| Compound | Symmetry | expt. | Method | Result |
|---|---|---|---|---|
| tetragonal barium gold fluoride (BaAuF) | P4/nmm, #129 | - | DFT-PBE | density ρ 7.75 g cm⁻³; cohesive energy per atom 4.24 eV per atom |
| Na2Mg(CO3)2 | R-3 | density 2.734 g/cm³ (hexagonal, single crystal) | r2SCAN+rVV10 | density ρ 2.81 g cm⁻³; decomposition energy ΔEd (compound minus competing phases) -9 meV per atom; cohesive energy per atom 5.40 eV per atom |
| orthorhombic cesium silver cadmium fluoride (CsAgCd2F6) | Pmc2_1, #26 | - | r2SCAN+rVV10 | density ρ 5.97 g cm⁻³; cohesive energy per atom 3.51 eV per atom |
| tetragonal barium copper telluride (Ba3Cu2Te4) | I-42d, #122 | - | DFT-PBE | density ρ 6.06 g cm⁻³; decomposition energy ΔEd (compound minus competing phases) 85 meV per atom; cohesive energy per atom 3.63 eV per atom |
| HfZrPt2 | Amm2 | - | DFT-r2SCAN | density ρ 14.50 g cm⁻³; decomposition energy ΔEd (compound minus competing phases) 1 meV per atom; cohesive energy per atom 7.07 eV per atom; density of states at the Fermi energy 0.38 per eV per atom |
| monoclinic sodium manganese vanadium oxide (NaMnVO4) | Cc, #9 | - | r2SCAN+U | density ρ 3.58 g cm⁻³; decomposition energy ΔEd (compound minus competing phases) 14 meV per atom |
| ScZr3Co2 | Cmme | - | DFT-r2SCAN | density ρ 6.49 g cm⁻³; decomposition energy ΔEd (compound minus competing phases) 87 meV per atom; cohesive energy per atom 5.24 eV per atom; density of states at the Fermi energy 0.89 per eV per atom |
| trigonal Ni3Si2O5(OH)4 (nickel silicate hydroxide) | P31m, #157 | - | r2SCAN+rVV10 | density ρ 3.65 g cm⁻³; decomposition energy ΔEd (compound minus competing phases) -24 meV per atom; cohesive energy per atom 5.11 eV per atom |